| compound | space group | system | functional | result |
|---|---|---|---|---|
| monoclinic Cu2GeS3 | Cc | (010) surface, 16.7 Å film | PW91 | conduction band minimum below the vacuum level 4.7 eV |
| rock-salt LaAs | Fm-3m | - | PW91 | calculated E<sub>gap</sub> 0.0 eV |
| tetragonal LaRhIn<sub>5</sub> | P4/mmm | mercury-on-indium substitution (12-fold site), 1 in 20 | DFT-PBEsol | electronic density of states near the Fermi level (within about 0.4 eV) 0.356 states/eV per atom |
| In3PAsSb | Imm2 | (100) surface, 4.4 Å film | DFT-PBE | VBM depth below vacuum 4.8 eV |